DFT results

bare W(110) versus amorphous Si3N4 with 4.3 NH2 and 4.3 NH per nm², initial uptake of dicarbonyl(methylcyclopentadienyl)(nitrosyl)molybdenum after the inhibitor aniline (100 Pa; a layer with a one-molecule gap in each cell wherever it stays), precursor at 10 Pa by transition-state theory on optB88-vdW//r2SCAN+rVV10 (no better than guessing on published processes) (remark: r2SCAN+rVV10 missed its lab check on sticking probabilities; first steps on ideal surfaces, not a film's selectivity; one patch of a glass that a learned potential made; the slab has a lower form; this approach missed its lab check on selectivity; uptake on W(110) may be too high) => log10 of the W(110)/Si₃N₄ uptake rate ratio at 150 °C 9.8, log10 of the W(110)/Si₃N₄ uptake rate ratio at 250 °C 9.0, log10 of the W(110)/Si₃N₄ uptake rate ratio at 350 °C 8.4